Simulation summary

| Formula | Space group | Theory | V/N [Å³ per atom] |
|---|---|---|---|
| Ba4LuPt3O12 | C2/m | r2SCAN | 14.9 |
| AgPa$_{2}$NbO$_{8}$ | I$\bar{4}$ | r2SCAN | 13.2 |
| Y$_{4}$Mg$_{2}$C | Cmmm | r2SCAN | 25.8 |
| Na$_{3}$Sm$_{2}$TbTe$_{6}$ | C2/m | r²SCAN+rVV10 | 31.8 |
| C7H3BaNO4 | C2/c | r²SCAN+rVV10 | 11.3 |
| Ca2AgZn7 | P-4m2 | r2SCAN | 18.9 |
| SrMg$_{3}$Au$_{3}$ | P6$_{3}$/m | r2SCAN | 23.1 |
| La6Ir2TeSe3 | C2/m | r²SCAN+rVV10 | 29.0 |